Simulation summary

At the PBE+D3(BJ) level, MoReS$_{4}$ (No. 187) (at 1.5 GPa) shows a volume strain ε$_{V}$ of -2.504 %. At the DFT (LDA) level, SrFe2PbO6 (P4/mmm) (at 2 GPa) shows a volume strain ε$_{V}$ of -1.068 %. At the DFT-PBEsol level, Fe$_{2}$PdNi (No. 156) (at 5 GPa) shows a volume strain ε$_{V}$ of -2.315 %. At the DFT-PBE level, PbZnTe$_{2}$ (No. 140) (at 4 GPa) shows a volume strain ε$_{V}$ of -7.902 %. According to r2SCAN+D3(BJ), InTaSe$_{4}$ (No. 187) (at 0.5 GPa) has a volume strain ε$_{V}$ of -1.508 %. At the DFT-PBEsol level, PbCdSSe (No. 160) (at 2 GPa) shows a volume strain ε$_{V}$ of -2.752 %. At the PBE+D3(BJ) level, PbSi$_{4}$C$_{7}$ (No. 174) (at 1 GPa) shows a volume strain ε$_{V}$ of -2.356 %. At the DFT-PBEsol level, Pb$_{3}$ZnS$_{4}$ (No. 166) (at 1 GPa) shows a volume strain ε$_{V}$ of -1.487 %. According to DFT-PBEsol, TaIrCo$_{2}$ (No. 123) (at 15 GPa) has a volume strain ε$_{V}$ of -4.439 %. According to PBE+D3(BJ), AlBN$_{2}$ (No. 187) (at 2 GPa) has a volume strain ε$_{V}$ of -6.249 %. According to PBE+D3(BJ), Mo3ReS8 (P-6m2, no. 187) (at p = 6 GPa) has a volume strain ε$_{V}$ of -7.967 %. At the DFT-PBEsol level, HfMoSe5 (I4mm, no. 107) (at p = 1 GPa) shows a volume strain ε$_{V}$ of -2.172 %. According to DFT-PBE, NaLiB$_{2}$O$_{4}$ (No. 82) (at 3 GPa) has a volume strain ε$_{V}$ of -1.927 %. According to DFT-r2SCAN, V$_{2}$Se$_{5}$ (No. 139) (at 4 GPa) has a volume strain ε$_{V}$ of -8.398 %. According to DFT-PBEsol, TlAsGe$_{2}$N$_{4}$ (No. 82) (at 8 GPa) has a volume strain ε$_{V}$ of -9.141 %. At the DFT-PBE level, high-temperature hexagonal CsCuCl$_{3}$ (at 1 GPa) shows a volume strain ε$_{V}$ of -5.762 %. According to DFT-PBEsol, Sn2HfRuO6 (P4/mmm, no. 123) (at p = 8 GPa) has a volume strain ε$_{V}$ of -3.819 %. According to DFT-PBEsol, V$_{2}$FeAu (No. 123) (at 4 GPa) has a volume strain ε$_{V}$ of -1.937 %. At the DFT-PBE level, SrSc$_{2}$SnO$_{6}$ (No. 155) (at 12 GPa) shows a volume strain ε$_{V}$ of -8.331 %. At the DFT-PBEsol level, IrCo2Ga3 (P4/mmm) (at 6 GPa) shows a volume strain ε$_{V}$ of -2.609 %. According to DFT-PBEsol, Sc3InN4 (R-3m) (at 20 GPa) has a volume strain ε$_{V}$ of -7.864 %. At the rVV10 level, SnReS3Se (P3m1) (at 1 GPa) shows a volume strain ε$_{V}$ of -2.554 %. At the DFT-PBEsol level, PdPtTe$_{2}$ (No. 164) (at 1 GPa) shows a volume strain ε$_{V}$ of -0.848 %. At the rVV10 level, CdSnO2 (P4/nmm) (at 1 GPa) shows a volume strain ε$_{V}$ of -2.728 %.